Calculated properties

isolated Ge adatom on the bare GaN(10-10) surface; transition-state theory on rev-vdW-DF2 with r²SCAN+rVV10's prefactor (remark: the same calculation in r2SCAN+rVV10 missed its lab check on barriers; the adatom is metastable, as it's lower once it enters or rearranges the surface; assumes that the spin changes freely along the path); rate per path of hopping in the easiest direction (25 °C): 45000 s⁻¹; rate per path of hopping in the easiest direction (100 °C): 1.8e+06 s⁻¹; rate per path of hopping in the easiest direction (250 °C): 1.2e+08 s⁻¹; rate per path of hopping in the easiest direction (400 °C): 1.3e+09 s⁻¹
a single Mg adatom on W(110); transition-state theory on PBEsol with r²SCAN+rVV10's prefactor (remark: the same calculation in r2SCAN+rVV10 missed its lab check on barriers); rate per path of hopping in the easiest direction (25 °C): 2.8e+08 s⁻¹; rate per path of hopping in the easiest direction (100 °C): 1.8e+09 s⁻¹; rate per path of hopping in the easiest direction (250 °C): 1.6e+10 s⁻¹; rate per path of hopping in the easiest direction (400 °C): 5.1e+10 s⁻¹
W/graphene (single adatom) at 3% biaxial tension; transition-state theory on r²SCAN+rVV10 (remark: this method missed its lab check on barriers; functionals disagree on its spin; only a scale, as the barrier is under 3 kT); rate per path of hopping in the easiest direction (25 °C): 4.2e+11 s⁻¹; rate per path of hopping in the easiest direction (100 °C): 5.3e+11 s⁻¹; rate per path of hopping in the easiest direction (250 °C): 6.8e+11 s⁻¹; rate per path of hopping in the easiest direction (400 °C): 7.8e+11 s⁻¹
Ti/Al(111) (single adatom, 3% biaxial tensile strain); transition-state theory on r²SCAN+rVV10 (remark: not checked against measurements); rate per path of hopping in the easiest direction (25 °C): 2.4e+09 s⁻¹; rate per path of hopping in the easiest direction (100 °C): 1e+10 s⁻¹; rate per path of hopping in the easiest direction (250 °C): 5.5e+10 s⁻¹; rate per path of hopping in the easiest direction (400 °C): 1.4e+11 s⁻¹
single W adatom on the Cu(100) surface whose outermost layer is one-quarter Ga; transition-state theory on r²SCAN+rVV10 (remark: not checked against measurements; the adatom is metastable, as it's lower once it enters or rearranges the surface; functionals disagree on its spin; the added element's arrangement is assumed); rate per path of hopping in the easiest direction (25 °C): 4.6 s⁻¹; rate per path of hopping in the easiest direction (100 °C): 1000 s⁻¹; rate per path of hopping in the easiest direction (250 °C): 490000 s⁻¹; rate per path of hopping in the easiest direction (400 °C): 1.5e+07 s⁻¹
a single Ir adatom on Au(111) under 1.5% of biaxial compression; transition-state theory on r²SCAN+rVV10 (remark: not checked against measurements; functionals disagree on its spin; only a scale, as the barrier is under 3 kT); rate per path of hopping in the easiest direction (100 °C): 1.2e+11 s⁻¹; rate per path of hopping in the easiest direction (250 °C): 2.6e+11 s⁻¹; rate per path of hopping in the easiest direction (400 °C): 4.2e+11 s⁻¹
adsorbed Fe monomer on the clean (0001) surface of beta-Si3N4; transition-state theory on r²SCAN+rVV10 (remark: this method missed its lab check on barriers; the surface is metastable, as it has a lower form); rate per path of hopping in the easiest direction (25 °C): 1.6e-16 s⁻¹; rate per path of hopping in the easiest direction (100 °C): 8.1e-11 s⁻¹; rate per path of hopping in the easiest direction (250 °C): 0.00025 s⁻¹; rate per path of hopping in the easiest direction (400 °C): 1.0 s⁻¹
a single Re adatom on Ti(0001); transition-state theory on r²SCAN+rVV10 with PBEsol's prefactor (remark: this method missed its lab check on barriers); rate per path of hopping in the easiest direction (25 °C): 5.7e+08 s⁻¹; rate per path of hopping in the easiest direction (100 °C): 2.9e+09 s⁻¹; rate per path of hopping in the easiest direction (250 °C): 1.8e+10 s⁻¹; rate per path of hopping in the easiest direction (400 °C): 5.1e+10 s⁻¹
Y_1 on Ir(100); transition-state theory on RPBE with r²SCAN+rVV10's prefactor (remark: the same calculation in r2SCAN+rVV10 missed its lab check on barriers); rate per path of hopping in the easiest direction (25 °C): 16 s⁻¹; rate per path of hopping in the easiest direction (100 °C): 2800 s⁻¹; rate per path of hopping in the easiest direction (250 °C): 1e+06 s⁻¹; rate per path of hopping in the easiest direction (400 °C): 2.6e+07 s⁻¹
Sb_1 on Nb(110); transition-state theory on PBEsol with r²SCAN+rVV10's prefactor (remark: the same calculation in r2SCAN+rVV10 missed its lab check on barriers); rate per path of hopping in the easiest direction (25 °C): 220000 s⁻¹; rate per path of hopping in the easiest direction (100 °C): 5.3e+06 s⁻¹; rate per path of hopping in the easiest direction (250 °C): 2e+08 s⁻¹; rate per path of hopping in the easiest direction (400 °C): 1.5e+09 s⁻¹
isolated Ta adatom on Rh(111) under 3% biaxial compressive strain; transition-state theory on RPBE with PBEsol's prefactor (remark: not checked against measurements); rate per path of hopping in the easiest direction (25 °C): 9.7e+06 s⁻¹; rate per path of hopping in the easiest direction (100 °C): 1.2e+08 s⁻¹; rate per path of hopping in the easiest direction (250 °C): 2e+09 s⁻¹; rate per path of hopping in the easiest direction (400 °C): 9.8e+09 s⁻¹
single W adatom on the Mo(110) surface whose outermost layer is one-quarter Ti; transition-state theory on PBEsol with r²SCAN+rVV10's prefactor (remark: not checked against measurements; the added element's arrangement is assumed); rate per path of hopping in the easiest direction (25 °C): 5.6e-11 s⁻¹; rate per path of hopping in the easiest direction (100 °C): 1.9e-06 s⁻¹; rate per path of hopping in the easiest direction (250 °C): 0.28 s⁻¹; rate per path of hopping in the easiest direction (400 °C): 200 s⁻¹
isolated Cr adatom on the bare RuAl(110) surface; transition-state theory on RPBE with rev-vdW-DF2's prefactor (remark: the same calculation in r2SCAN+rVV10 missed its lab check on barriers); rate per path of hopping in the easiest direction (25 °C): 120 s⁻¹; rate per path of hopping in the easiest direction (100 °C): 17000 s⁻¹; rate per path of hopping in the easiest direction (250 °C): 4.7e+06 s⁻¹; rate per path of hopping in the easiest direction (400 °C): 1.1e+08 s⁻¹
isolated Ru adatom on Ag(111) under 1.5% biaxial compressive strain; transition-state theory on PBEsol with r²SCAN+rVV10's prefactor (remark: not checked against measurements; only a scale, as the barrier is under 3 kT); rate per path of hopping in the easiest direction (25 °C): 5.8e+11 s⁻¹; rate per path of hopping in the easiest direction (100 °C): 7.1e+11 s⁻¹; rate per path of hopping in the easiest direction (250 °C): 9e+11 s⁻¹; rate per path of hopping in the easiest direction (400 °C): 1e+12 s⁻¹
a single Au adatom on monolayer WS2 under 1.5% of biaxial tension; transition-state theory on PBEsol (remark: the same calculation in r2SCAN+rVV10 missed its lab check on barriers; the prefactor is assumed, and may be tenfold off; only a scale, as the barrier is under 3 kT); rate per path of hopping in the easiest direction (25 °C): 4.4e+12 s⁻¹; rate per path of hopping in the easiest direction (100 °C): 5.9e+12 s⁻¹; rate per path of hopping in the easiest direction (250 °C): 8.9e+12 s⁻¹; rate per path of hopping in the easiest direction (400 °C): 1.2e+13 s⁻¹
Nb_1 on Mg(0001); transition-state theory on RPBE with r²SCAN+rVV10's prefactor (remark: the same calculation in r2SCAN+rVV10 missed its lab check on barriers; only a scale, as the barrier is under 3 kT); rate per path of hopping in the easiest direction (25 °C): 2.5e+11 s⁻¹; rate per path of hopping in the easiest direction (100 °C): 3.5e+11 s⁻¹; rate per path of hopping in the easiest direction (250 °C): 5.2e+11 s⁻¹; rate per path of hopping in the easiest direction (400 °C): 6.5e+11 s⁻¹
a single B adatom on bare CoSi2(111), ending in a Si-Co-Si trilayer; transition-state theory on rev-vdW-DF2 with r²SCAN+rVV10's prefactor (remark: the same calculation in r2SCAN+rVV10 missed its lab check on barriers; it lies within the top layers, so is no ordinary adatom); rate per path of hopping in the easiest direction (25 °C): 2.9e-06 s⁻¹; rate per path of hopping in the easiest direction (100 °C): 0.014 s⁻¹; rate per path of hopping in the easiest direction (250 °C): 220 s⁻¹; rate per path of hopping in the easiest direction (400 °C): 48000 s⁻¹
Sb_1 on Zn(0001); transition-state theory on r²SCAN+rVV10 (remark: this method missed its lab check on barriers; only a scale, as the barrier is under 3 kT); rate per path of hopping in the easiest direction (250 °C): 1.2e+11 s⁻¹; rate per path of hopping in the easiest direction (400 °C): 2.3e+11 s⁻¹
Ta/Pt(111) (single adatom, 1.5% biaxial tensile strain); transition-state theory on PBEsol (remark: not checked against measurements); rate per path of hopping in the easiest direction (25 °C): 4.4e+06 s⁻¹; rate per path of hopping in the easiest direction (100 °C): 6.7e+07 s⁻¹; rate per path of hopping in the easiest direction (250 °C): 1.5e+09 s⁻¹; rate per path of hopping in the easiest direction (400 °C): 8.3e+09 s⁻¹
single Co adatom on the Ru(0001) surface whose outermost layer is one-quarter Zr; transition-state theory on PBEsol with r²SCAN+rVV10's prefactor (remark: not checked against measurements; the added element's arrangement is assumed); rate per path of hopping in the easiest direction (25 °C): 5.8e-07 s⁻¹; rate per path of hopping in the easiest direction (100 °C): 0.0038 s⁻¹; rate per path of hopping in the easiest direction (250 °C): 85 s⁻¹; rate per path of hopping in the easiest direction (400 °C): 22000 s⁻¹
a single H adatom on bare cubic TaN(100), distorted; transition-state theory on RPBE with rev-vdW-DF2's prefactor (remark: the same calculation in r2SCAN+rVV10 missed its lab check on barriers; a soft, vacancy-free slab, unlike the real crystal); rate per path of hopping in the easiest direction (25 °C): 13 s⁻¹; rate per path of hopping in the easiest direction (100 °C): 3300 s⁻¹; rate per path of hopping in the easiest direction (250 °C): 1.9e+06 s⁻¹; rate per path of hopping in the easiest direction (400 °C): 6.4e+07 s⁻¹
Sb_1 on Os(0001); transition-state theory on r²SCAN+rVV10 (remark: this method missed its lab check on barriers); rate per path of hopping in the easiest direction (25 °C): 2.3e+08 s⁻¹; rate per path of hopping in the easiest direction (100 °C): 1.4e+09 s⁻¹; rate per path of hopping in the easiest direction (250 °C): 1.1e+10 s⁻¹; rate per path of hopping in the easiest direction (400 °C): 3.5e+10 s⁻¹
Na monomer on monolayer MoTe2; transition-state theory on PBEsol with r²SCAN+rVV10's prefactor (remark: the same calculation in r2SCAN+rVV10 missed its lab check on barriers); rate per path of hopping in the easiest direction (25 °C): 8.5e+10 s⁻¹
Na monomer on monolayer MoS2; transition-state theory on r²SCAN+rVV10 (remark: this method missed its lab check on barriers; may depend on the cell and k-mesh; only a scale, as the barrier is under 3 kT); rate per path of hopping in the easiest direction (250 °C): 2.5e+11 s⁻¹; rate per path of hopping in the easiest direction (400 °C): 4.2e+11 s⁻¹